Computed values

r²SCAN molecular dynamics gives the recoil ejection of AlF from the surface of fluorinated α-Al2O3(0001), with 15.3 bridging F per nm², then modified (O replaced by 2 F: 2.2 per nm²) (AlF given 13.36 eV along the outward surface normal as one unit, bound by 4 Al-F bonds, Al 1.34 Å beneath the top atom, 1.37 nm² cell, T = 0 K, one MD run, leaving fragment counted as the kicked atoms and any ligands that stayed on them, without those that detached) a force pulling the departing fragment back at t = 7.25 fs of 5.13 eV/Å, a force pulling the departing fragment back at t = 14.82 fs of 5.45 eV/Å, a force pulling the departing fragment back at t = 23.25 fs of 5.29 eV/Å, a force pulling the departing fragment back at t = 35.69 fs of 4.00 eV/Å, a force pulling the departing fragment back at t = 48.05 fs of -2.45 eV/Å and a force pulling the departing fragment back at t = 61.67 fs of 2.65 eV/Å.
r²SCAN molecular dynamics gives the recoil ejection of Hf from the surface of reconstructed clean monoclinic HfO₂(001) after O → 2 Br replacement at a density of 0.9 per nm² (kick along the outward normal to the Hf atom, which has 5 Hf-O and 1 Hf-Br bonds to the surface and lies 1.92 Å below the highest atom, 1.06 nm² cell at 0 K, one trajectory after a recoil of 14.96 eV, the departing fragment being the kicked atoms with any ligands that hung on them, less any that have broken away) (remark: may be off, as the trajectory didn't conserve energy well) a force pulling the departing fragment back at t = 14.42 fs of 4.87 eV/Å, a force pulling the departing fragment back at t = 26.81 fs of 4.14 eV/Å, a force pulling the departing fragment back at t = 43.08 fs of 2.43 eV/Å, a force pulling the departing fragment back at t = 60.53 fs of 3.46 eV/Å, a force pulling the departing fragment back at t = 78.53 fs of 7.06 eV/Å and a force pulling the departing fragment back at t = 101.16 fs of 3.95 eV/Å.
r²SCAN molecular dynamics predicts that the recoil ejection of RuH from the surface of Ru(0001), with a full layer of H in fcc hollows (outward-normal kick to the whole RuH group incl. shared ligands, 9 Ru-Ru, 2 Ru-H and 2 H-Ru bonds to the surface, Ru 1.04 Å below the highest atom, 1.01 nm² cell, 0 K, single trajectory at 8.631 eV recoil, departing fragment = kicked atoms plus ligands still attached, minus any that broke away) has a force pulling the departing fragment back at t = 13.99 fs of 3.07 eV/Å, a force pulling the departing fragment back at t = 27.19 fs of 2.32 eV/Å, a force pulling the departing fragment back at t = 42.59 fs of 2.32 eV/Å, a force pulling the departing fragment back at t = 59.77 fs of 2.62 eV/Å, a force pulling the departing fragment back at t = 79.57 fs of 3.00 eV/Å and a force pulling the departing fragment back at t = 105.97 fs of 2.00 eV/Å.
r²SCAN molecular dynamics gives the recoil ejection of TiF from the surface of fluorinated anatase TiO2(001), with 4.7 terminal F per nm² (TiF given 15.42 eV along the outward surface normal as one unit, bound by 4 Ti-O bonds, Ti 1.45 Å beneath the top atom, 1.28 nm² cell, T = 0 K, one MD run, leaving fragment counted as the kicked atoms and any ligands that stayed on them, without those that detached) a force pulling the departing fragment back at t = 94.18 fs of -0.51 eV/Å, a force pulling the departing fragment back at t = 111.55 fs of 1.17 eV/Å and a force pulling the departing fragment back at t = 131.7 fs of -0.26 eV/Å.